First-principles data

At the r2SCAN meta-GGA level, a substitutional Zr impurity at the Al site in a-AlN (site-averaged, E_F = E_VBM, chemical potentials referenced to ω-Zr and fcc Al) (remark: the same calculation in HSE06 failed its lab check in oxides; a learned potential made the glass) shows an E_form for charge state +1 of -1.02 eV, an E_form for charge state 0 of 1.28 eV and an E_form for charge state -1 of 3.84 eV.